{"formula": "tetragonal MgTi2O4 (magnesium titanium oxide)", "sg": "I4_1/amd", "case": "Va_Ti⁰ center, supercell of 28 atoms", "xc": "DFT-PBEsol", "density of states within about 0.4 eV of the Fermi level [states/eV per atom]": 0.469}
{"formula": "orthorhombic Ca2PbO4 (calcium lead oxide)", "sg": "Pbam", "case": "(010) surface plane, 9.9 Å thick", "xc": "PBE+D3", "ionization energy [eV]": 5.01}
{"formula": "ferroelectric LiTaO3", "sg": "R3c", "case": "neutral Ta-on-Li antisite, 40-atom cell", "experimental value": "undoped LiTaO3 (R3c): band gap = 4.7 eV", "xc": "DFT-PBEsol", "calculated widest gap near the Fermi level [eV]": 2.700, "calculated gap between filled and empty levels [eV]": 0.097}
{"formula": "W2Mo", "sg": "P-3m1", "case": "(10-10) surface, 11.5 Å film", "xc": "EAM (force field)", "surface energy [J/m²]": 2.99}
{"formula": "rhombohedral ordered Ga0.875Al0.125P0.25As0.75", "sg": "R3", "case": "Va_As⁰ center (next to 1 Al and 3 Ga), 32-atom host supercell, chemical potentials taken from the elemental phases", "xc": "PET-MAD-S 1.6+D3(BJ) (machine-learned potential)", "formation energy [eV]": 2.64}
{"formula": "tetragonal LaAlO3 (lanthanum aluminum oxide)", "sg": "I4/mcm", "case": "(100) surface plane, 5.4 Å thick", "xc": "PW91", "ionization energy [eV]": 5.64}
{"formula": "rhombohedral CaPbTe2 (calcium lead telluride)", "sg": "R-3m", "xc": "DFT-PBEsol", "elastic constant C13 [GPa]": 33.07, "elastic constant C33 [GPa]": 64.29, "elastic constant C44 [GPa]": 37.03}
{"formula": "tetragonal HfSiS", "sg": "P4/nmm", "case": "Ti_Hf center, biaxial ε_∥ = -1% on (001), doping level 1/8", "xc": "DFT-PBEsol", "lattice constant a [Å]": 3.468, "lattice constant c [Å]": 7.949, "mean distance from the doped site to its 9 nearest neighbours [Å]": 2.654, "change in volume per atom [%]": -0.652}